{"compound": "La3CoGa10", "space_group": "Pmmm", "method": "r2SCAN", "nearest-neighbour Ga–Ga distance [Å]": 2.44, "shortest Co–Ga distance [Å]": 2.48, "shortest La–Ga distance [Å]": 3.19}
{"compound": "Laves phase Mg2Cu3Si", "method": "r2SCAN", "shortest Cu–Si distance [Å]": 2.44, "shortest Mg–Cu distance [Å]": 2.81}
{"compound": "Y2PdAl6Si4", "space_group": "R-3m", "method": "r2SCAN", "shortest Al–Si distance [Å]": 2.49, "shortest Pd–Al distance [Å]": 2.51, "shortest Y–Si distance [Å]": 2.94}
{"compound": "SrCaMgSbAs", "space_group": "Cmc2_1", "method": "r2SCAN+rVV10", "shortest Mg–As distance [Å]": 2.65, "shortest Mg–Sb distance [Å]": 2.91, "shortest Ca–As distance [Å]": 2.99, "shortest Sr–As distance [Å]": 3.07}